Computed values

1. In-Zn-O in the amorphous phase (In:Zn at. ratio 1:1), Zn atom (bonded to 5 O; 3.56 Å from the defect) at an O vacancy with one H 4.2 Å away (charge +1; as H on metal; the missing O was bonded to 3 In and 1 Zn; the metals nearest to the vacant site are In at 2.0 Å, In at 2.3 Å, In at 2.5 Å, Zn at 2.6 Å and Zn at 2.6 Å): HSE06 on r²SCAN geometries (remark: such values missed their lab check; a learned potential made the glass; the sign means little, as η is near 1) ⁶⁷Zn quadrupolar coupling constant C_Q -11.0 MHz
2. Ga-Zn-O in the amorphous phase (Ga:Zn at. ratio 1:2), Zn atom (bonded to 4 O; to 5 O without the defect; 2.33 Å from the defect) at an O vacancy holding one H (charge +1; as H on metal; the missing O was bonded to 1 Ga and 3 Zn; nearest metals Ga at 1.7 Å, Zn at 2.2 Å, Zn at 2.3 Å, Zn at 2.6 Å and Zn at 3.4 Å): LAK on r²SCAN geometries (remark: such values missed their lab check; a learned potential made the glass) ⁶⁷Zn quadrupolar coupling constant C_Q -26.3 MHz
3. In-Zn-O in the amorphous phase (In:Zn at. ratio 1:2), Zn atom (bonded to 4 O; 3.62 Å from the defect) at an O vacancy holding one H (charge -1; as H on metal; the missing O was bonded to 2 In and 2 Zn; nearest metals Zn at 1.9 Å, In at 1.9 Å, Zn at 2.4 Å, In at 2.6 Å and Zn at 3.0 Å): HSE06 on r²SCAN geometries (remark: such values missed their lab check; a learned potential made the glass; it may ionize in a larger cell; metals trap two of the electrons, and in HSE06 such forms are almost never as stable as charge +1) ⁶⁷Zn quadrupolar coupling constant C_Q 22.4 MHz
4. a-In–Ga–Zn–O with cation ratio In:Ga:Zn = 2:1:3, Zn atom (bonded to 4 O; 2.57 Å from the defect) at interstitial H (charge +1; as a hydroxyl; nearest metals Zn at 2.5 Å, Zn at 2.5 Å, Zn at 2.6 Å, In at 2.7 Å and In at 3.2 Å): HSE06 on r²SCAN geometries (remark: such values missed their lab check; a learned potential made the glass; includes a lasting rearrangement of the glass; the sign means little, as η is near 1) ⁶⁷Zn quadrupolar coupling constant C_Q -23.7 MHz
5. amorphous In-Ga-Zn oxide (In:Ga:Zn = 1:2:1), Zn atom (bonded to 4 O at 1.94 to 2.08 Å) (the higher in coupling of 2 such), defect-free, quenched sample 7: DFT (r2SCAN) (remark: such values missed their lab check; a learned potential made the glass; the sign means little, as η is near 1) ⁶⁷Zn quadrupolar coupling constant C_Q 22.3 MHz, η$_{Q}$ 0.99
6. Ga-Zn-O in the amorphous phase (Ga:Zn at. ratio 1:5), Zn atom (bonded to 4 O; 2.56 Å from the defect) at interstitial H (charge +1; as a hydroxyl; nearest metals Zn at 2.4 Å, Zn at 2.6 Å, Zn at 3.1 Å, Ga at 3.1 Å and Zn at 3.1 Å): HSE06 on r²SCAN geometries (remark: such values missed their lab check; a learned potential made the glass) ⁶⁷Zn quadrupolar coupling constant C_Q 17.5 MHz
7. a-In–Ga–Zn–O with cation ratio In:Ga:Zn = 1:4:1, Zn atom (bonded to 4 O at 1.85 to 2.07 Å), defect-free, quenched sample 7: HSE06 on r²SCAN geometries (remark: such values missed their lab check; a learned potential made the glass) ⁶⁷Zn quadrupolar coupling constant C_Q 40.4 MHz
8. a-In–Ga–Zn–O with cation ratio In:Ga:Zn = 3:1:1, Zn atom (bonded to 4 O; 3.73 Å from the defect) at an O vacancy holding one H (charge +1; as H on metal; the missing O was bonded to 1 In and 2 Ga; nearest metals Ga at 1.9 Å, Ga at 2.2 Å, In at 2.8 Å, In at 3.4 Å and In at 3.5 Å): DFT (r2SCAN) (remark: such values missed their lab check; a learned potential made the glass; the sign means little, as η is near 1) ⁶⁷Zn quadrupolar coupling constant C_Q -19.3 MHz, η$_{Q}$ 0.94
9. In-Zn-O in the amorphous phase (In:Zn at. ratio 1:5), Zn atom (neighbours O at 1.94, 2.00 and 2.02 Å; H at 1.61 Å; nearest metal In at 2.85 Å; 1.61 Å from the defect) at an O vacancy with one H 4.0 Å away (charge -1; as H on metal; the missing O was bonded to 4 Zn; the metals nearest to the vacant site are In at 1.9 Å, Zn at 2.0 Å, Zn at 2.0 Å, Zn at 2.0 Å and In at 3.2 Å): HSE06 on r²SCAN geometries (remark: such values missed their lab check; a learned potential made the glass; it may ionize in a larger cell; metals trap two of the electrons, and in HSE06 such forms are almost never as stable as charge +1) ⁶⁷Zn quadrupolar coupling constant C_Q 11.5 MHz, η$_{Q}$ 0.87
10. Ga-Zn-O in the amorphous phase (Ga:Zn at. ratio 2:1), Zn atom (bonded to 4 O; 3.13 Å from the defect) at interstitial H (charge -1; as H on metal; nearest metals Ga at 1.6 Å, Ga at 2.7 Å, Zn at 3.0 Å, Zn at 3.0 Å and Ga at 3.1 Å): DFT (r2SCAN) (remark: such values missed their lab check; a learned potential made the glass; usually not the lowest form at this charge) ⁶⁷Zn quadrupolar coupling constant C_Q -22.5 MHz, η$_{Q}$ 0.58
11. a-In–Ga–Zn–O with cation ratio In:Ga:Zn = 1:3:6, Zn atom (bonded to 4 O; to 5 O without the defect; 3.75 Å from the defect) at interstitial H (charge -1; as a hydroxyl; nearest metals Zn at 2.6 Å, Zn at 2.7 Å, Zn at 2.9 Å, Ga at 3.0 Å and In at 3.2 Å): DFT (r2SCAN) (remark: such values missed their lab check; a learned potential made the glass; it may ionize in a larger cell; metals trap two of the electrons, and in HSE06 such forms are almost never as stable as charge +1) ⁶⁷Zn quadrupolar coupling constant C_Q 16.1 MHz, η$_{Q}$ 0.58
12. Ga-Zn-O in the amorphous phase (Ga:Zn at. ratio 1:1), Zn atom (bonded to 4 O; 3.25 Å from the defect) at an O vacancy holding two H (charge 0; as two H on metals; the missing O was bonded to 1 Ga and 2 Zn; nearest metals Ga at 1.8 Å, Zn at 2.0 Å, Zn at 2.1 Å, Zn at 2.8 Å and Zn at 3.7 Å): LAK on r²SCAN geometries (remark: such values missed their lab check; a learned potential made the glass) ⁶⁷Zn quadrupolar coupling constant C_Q -23.8 MHz
13. a-In–Ga–Zn–O with cation ratio In:Ga:Zn = 2:3:1, Zn atom (neighbours O at 1.92, 1.95, 2.15 and 2.44 Å; H at 1.65 Å; nearest metal In at 3.03 Å; 1.65 Å from the defect) at interstitial H (charge -1; as H on metal; nearest metals Zn at 1.6 Å, Ga at 1.7 Å, Ga at 3.2 Å, Ga at 3.5 Å and Zn at 3.6 Å): HSE06 on r²SCAN geometries (remark: such values missed their lab check; a learned potential made the glass; usually not the lowest form at this charge; the sign means little, as η is near 1) ⁶⁷Zn quadrupolar coupling constant C_Q 27.5 MHz, η$_{Q}$ 0.92
14. a-In–Ga–Zn–O with cation ratio In:Ga:Zn = 5:1:6, Zn atom (with a share of the trapped electrons; neighbours O at 1.87, 2.04 and 2.10 Å; nearest metal In at 2.52 Å; 3.88 Å from the defect) at interstitial H (charge -1; as a hydroxyl; nearest metals Zn at 2.3 Å, Zn at 2.6 Å, In at 2.7 Å, In at 2.9 Å and In at 2.9 Å): HSE06 on r²SCAN geometries (remark: such values missed their lab check; a learned potential made the glass; it may ionize in a larger cell; metals trap two of the electrons, and in HSE06 such forms are almost never as stable as charge +1; includes a lasting rearrangement of the glass) ⁶⁷Zn quadrupolar coupling constant C_Q -23.5 MHz, η$_{Q}$ 0.71
15. a-In–Ga–Zn–O with cation ratio In:Ga:Zn = 10:1:1, Zn atom (bonded to 5 O; to 4 O without the defect; 3.19 Å from the defect) at an O vacancy with one H 2.5 Å away (charge -1; as H on metal; the missing O was bonded to 3 In and 1 Ga; the metals nearest to the vacant site are Ga at 1.6 Å, In at 2.1 Å, In at 2.2 Å, In at 2.4 Å and In at 3.6 Å): DFT (r2SCAN) (remark: such values missed their lab check; a learned potential made the glass; the structure isn't a minimum in HSE06; metals trap two of the electrons, and in HSE06 such forms are almost never as stable as charge +1) ⁶⁷Zn quadrupolar coupling constant C_Q 24.9 MHz, η$_{Q}$ 0.60
16. amorphous InGaZnO$_{4}$ generated with a cooling rate of 270 K/ps, Zn atom (bonded to 4 O; 3.95 Å from the defect) at an O vacancy with one H 4.0 Å away (charge -1; as H on metal; the missing O was bonded to 2 In and 1 Ga; the metals nearest to the vacant site are Zn at 1.7 Å, In at 2.0 Å, In at 2.5 Å, Zn at 3.0 Å and Ga at 3.5 Å): DFT (r2SCAN) (remark: such values missed their lab check; a learned potential made the glass; it may ionize in a larger cell; metals trap two of the electrons, and in HSE06 such forms are almost never as stable as charge +1) ⁶⁷Zn quadrupolar coupling constant C_Q 27.7 MHz, η$_{Q}$ 0.64